Calculated properties

formula  symmetry  measured  method  result
Ge2I2Te  R-3m  -  r²SCAN, averaged at 300 K  direction-averaged hole mass 0.39 m₀
GaLu3O6  R-3  -  r²SCAN, averaged at 300 K  direction-averaged hole mass 3.21 m₀
ClPSi  R3m  -  r²SCAN+rVV10, averaged at 300 K  direction-averaged hole mass 0.67 m₀
GaO6Y3  Cmc21  -  r²SCAN, averaged at 300 K  direction-averaged hole mass 2.23 m₀
RbCdBO3  P213  -  a calculation of effective masses (r²SCAN on HSE06's structure, without spin-orbit coupling)  direction-averaged hole mass 3.41 m₀; DOS effective mass of electrons mde 0.41 m₀; smallest principal value of the conduction-band effective mass tensor 0.41 m₀; m*e along the heaviest axis 0.41 m₀; interband spacing to the next-higher band at the electron band edge 3.24 eV; DOS effective mass md* for holes 13.90 m₀
AsGa3InP3  Cm  -  r²SCAN+rVV10, averaged at 300 K  direction-averaged hole mass 0.31 m₀
ordered GaI0.5Br0.5  Amm2  -  r²SCAN+D4, averaged at 300 K  direction-averaged hole mass 0.41 m₀
pyrochlore Ge2O7Sc2  -  -  r²SCAN, averaged at 300 K  direction-averaged hole mass 2.32 m₀
K5Au2AsO4  P-42m  -  r²SCAN+rVV10, without spin-orbit coupling, averaged at 300 K  direction-averaged hole mass 0.50 m₀
I2PbY2  P-3m1  -  r²SCAN+rVV10, averaged at 300 K  direction-averaged hole mass 0.78 m₀
CaMn2Sb2  P-3m1  -  r²SCAN, averaged at 300 K  direction-averaged hole mass 0.42 m₀
O3SnTi  P-31m  -  r²SCAN+rVV10, averaged at 300 K  direction-averaged hole mass 0.79 m₀
antifluorite Ca2Si  -  -  a calculation of effective masses (r²SCAN on HSE06's structure, without spin-orbit coupling)  direction-averaged hole mass 2.21 m₀; DOS effective mass of electrons mde 0.97 m₀; smallest principal value of the conduction-band effective mass tensor 0.49 m₀; m*e along the heaviest axis 0.49 m₀; interband spacing to the next-higher band at the electron band edge 1.34 eV; DOS effective mass md* for holes 20.34 m₀
Na2O3Sn2  Pmn21  -  r²SCAN, averaged at 300 K  direction-averaged hole mass 0.50 m₀
AuI  P42/ncm  -  r²SCAN+rVV10, averaged at 300 K  direction-averaged hole mass 0.60 m₀
rock-salt BaO  -  BaO (phase not stated): electron mass = 0.59 m_e (600 K, Hall mobility)  a calculation of effective masses (r²SCAN on HSE06's structure, without spin-orbit coupling)  direction-averaged hole mass 1.03 m₀; DOS effective mass of electrons mde 1.19 m₀; smallest principal value of the conduction-band effective mass tensor 0.51 m₀; m*e along the heaviest axis 0.51 m₀; interband spacing to the next-higher band at the electron band edge 4.28 eV; DOS effective mass md* for holes 3.76 m₀